Computed values

Compound & Space group & System & Theory & Remark & Result \\
\hline
AgC₃N₂H₆S & P-1 & electrons in the conduction band & HSE06 + spin-orbit coupling & - & Seebeck coefficient S at T = 600 K and doping concentration 1e+18 cm⁻³ -620 μV K⁻¹; Seebeck coefficient S at T = 600 K and doping concentration 1e+19 cm⁻³ -423 μV K⁻¹; Seebeck coefficient S at T = 600 K and doping concentration 1e+20 cm⁻³ -230 μV K⁻¹; Seebeck coefficient S at T = 600 K and doping concentration 1e+21 cm⁻³ -69 μV K⁻¹ \\
ferroelectric CsH₂PO₄ & - & electrons in the conduction band & HSE06 + spin-orbit coupling & - & Seebeck coefficient S at T = 600 K and doping concentration 1e+18 cm⁻³ -487 μV K⁻¹; Seebeck coefficient S at T = 600 K and doping concentration 1e+19 cm⁻³ -291 μV K⁻¹; Seebeck coefficient S at T = 600 K and doping concentration 1e+20 cm⁻³ -119 μV K⁻¹ \\
Ba2TeSe2 & I4/mmm & electrons & HSE06 + spin-orbit coupling & - & Seebeck coefficient S at T = 600 K and doping concentration 1e+18 cm⁻³ -588 μV K⁻¹; Seebeck coefficient S at T = 600 K and doping concentration 1e+19 cm⁻³ -390 μV K⁻¹; Seebeck coefficient S at T = 600 K and doping concentration 1e+20 cm⁻³ -203 μV K⁻¹; Seebeck coefficient S at T = 600 K and doping concentration 1e+21 cm⁻³ -73 μV K⁻¹ \\
YMgCuP₂ & P3m1 & p-type conduction & r2SCAN + spin-orbit coupling & The undoped crystal's own electrons and holes change the coefficient by 10 μV/K or more up to 10¹⁹ per cm³ at 600 K and up to 10¹⁹ at 900 K, and the second set's often at heavier doping and lower temperature too. Those values hang on the gap, and on giving electrons and holes the same relaxation time. r2SCAN usually makes a gap too narrow. HSE06 gives these bands a gap of 0.77 eV & Seebeck coefficient S at T = 600 K and doping concentration 1e+18 cm⁻³ 169 μV K⁻¹; Seebeck coefficient S at T = 600 K and doping concentration 1e+19 cm⁻³ 317 μV K⁻¹; Seebeck coefficient S at T = 600 K and doping concentration 1e+20 cm⁻³ 155 μV K⁻¹; Seebeck coefficient S at T = 600 K and doping concentration 1e+21 cm⁻³ 53 μV K⁻¹ \\
ScPSe₂S₂ & P-1 & p-type conduction & r2SCAN + spin-orbit coupling & - & Seebeck coefficient S at T = 600 K and doping concentration 1e+18 cm⁻³ 740 μV K⁻¹; Seebeck coefficient S at T = 600 K and doping concentration 1e+19 cm⁻³ 542 μV K⁻¹; Seebeck coefficient S at T = 600 K and doping concentration 1e+20 cm⁻³ 344 μV K⁻¹; Seebeck coefficient S at T = 600 K and doping concentration 1e+21 cm⁻³ 160 μV K⁻¹ \\
TlAgI₂ & I4/mcm & p-type conduction & HSE06 + spin-orbit coupling & - & Seebeck coefficient S at T = 600 K and doping concentration 1e+18 cm⁻³ 540 μV K⁻¹; Seebeck coefficient S at T = 600 K and doping concentration 1e+19 cm⁻³ 345 μV K⁻¹; Seebeck coefficient S at T = 600 K and doping concentration 1e+20 cm⁻³ 178 μV K⁻¹; Seebeck coefficient S at T = 600 K and doping concentration 1e+21 cm⁻³ 101 μV K⁻¹ \\
CaLa₂O₄ & Pnma & electrons in the conduction band & HSE06 + spin-orbit coupling & - & Seebeck coefficient S at T = 600 K and doping concentration 1e+18 cm⁻³ -605 μV K⁻¹; Seebeck coefficient S at T = 600 K and doping concentration 1e+19 cm⁻³ -407 μV K⁻¹; Seebeck coefficient S at T = 600 K and doping concentration 1e+20 cm⁻³ -218 μV K⁻¹; Seebeck coefficient S at T = 600 K and doping concentration 1e+21 cm⁻³ -62 μV K⁻¹ \\
CdI2-type ZrSe₂ & - & electrons in the conduction band & HSE06 + spin-orbit coupling & - & Seebeck coefficient S at T = 600 K and doping concentration 1e+18 cm⁻³ -666 μV K⁻¹; Seebeck coefficient S at T = 600 K and doping concentration 1e+19 cm⁻³ -472 μV K⁻¹; Seebeck coefficient S at T = 600 K and doping concentration 1e+20 cm⁻³ -279 μV K⁻¹; Seebeck coefficient S at T = 600 K and doping concentration 1e+21 cm⁻³ -120 μV K⁻¹ \\
CaBi₂F₁₂ & P-1 & electrons in the conduction band & HSE06 + spin-orbit coupling & - & Seebeck coefficient S at T = 600 K and doping concentration 1e+18 cm⁻³ -599 μV K⁻¹; Seebeck coefficient S at T = 600 K and doping concentration 1e+19 cm⁻³ -401 μV K⁻¹; Seebeck coefficient S at T = 600 K and doping concentration 1e+20 cm⁻³ -210 μV K⁻¹; Seebeck coefficient S at T = 600 K and doping concentration 1e+21 cm⁻³ -57 μV K⁻¹ \\
ilmenite AgBiO₃ & - & p-type conduction & r2SCAN + spin-orbit coupling & The undoped crystal's own electrons and holes change the coefficient by 10 μV/K or more up to 10²¹ per cm³ at 300 K, up to 10²¹ at 600 K and up to 10²¹ at 900 K, and the second set's often at heavier doping and lower temperature too. Those values, of which some even have their sign reversed, hang on the overlap, and on giving electrons and holes the same relaxation time. r2SCAN can close a real gap. HSE06 gives these bands no gap & Seebeck coefficient S at T = 600 K and doping concentration 1e+18 cm⁻³ -43 μV K⁻¹; Seebeck coefficient S at T = 600 K and doping concentration 1e+19 cm⁻³ -43 μV K⁻¹; Seebeck coefficient S at T = 600 K and doping concentration 1e+20 cm⁻³ -41 μV K⁻¹; Seebeck coefficient S at T = 600 K and doping concentration 1e+21 cm⁻³ -8 μV K⁻¹ \\
La₂SiO₅ & C2/c & electrons in the conduction band & r2SCAN + spin-orbit coupling & - & Seebeck coefficient S at T = 600 K and doping concentration 1e+18 cm⁻³ -559 μV K⁻¹; Seebeck coefficient S at T = 600 K and doping concentration 1e+19 cm⁻³ -362 μV K⁻¹; Seebeck coefficient S at T = 600 K and doping concentration 1e+20 cm⁻³ -175 μV K⁻¹; Seebeck coefficient S at T = 600 K and doping concentration 1e+21 cm⁻³ -13 μV K⁻¹ \\
Cu₄HfTe₄ & I-42m & electrons in the conduction band & r2SCAN + spin-orbit coupling & The undoped crystal's own electrons and holes change the coefficient by 10 μV/K or more up to 10¹⁸ per cm³ at 900 K, and the second set's often at heavier doping and lower temperature too. Those values hang on the gap, and on giving electrons and holes the same relaxation time. r2SCAN usually makes a gap too narrow. HSE06 gives these bands a gap of 1.88 eV & Seebeck coefficient S at T = 600 K and doping concentration 1e+18 cm⁻³ -669 μV K⁻¹; Seebeck coefficient S at T = 600 K and doping concentration 1e+19 cm⁻³ -471 μV K⁻¹; Seebeck coefficient S at T = 600 K and doping concentration 1e+20 cm⁻³ -275 μV K⁻¹; Seebeck coefficient S at T = 600 K and doping concentration 1e+21 cm⁻³ -103 μV K⁻¹ \\